formula, symmetry, method, remark, result
CrMnCoSi, F-43m, DFT (PBEsol), doubtful, density of states within about 0.2 eV of the Fermi level 0.303 states/eV per atom; mean Fermi velocity 1.420 10⁵ m/s; spin polarisation near the Fermi level 66.92 %; shear modulus (Hill average) 104.8 GPa; Young's modulus (Hill average) 271.5 GPa; elastic constant C11 306.8 GPa
Mo2GaC, P-6m2, TPSS, -, density of states within about 0.2 eV of the Fermi level 0.577 states/eV per atom; mean Fermi velocity 3.679 10⁵ m/s; energy relative to the R3m structure 50.01 meV/atom